First-principles data

We ran r2SCAN+rVV10 on RuReCl7 in C2 and found that its formation energy is -0.85 eV per atom.
We ran r2SCAN meta-GGA on Ba2ThSnO6 in R-3 (no spin) and found that its volume is 16.2 Å³ per atom.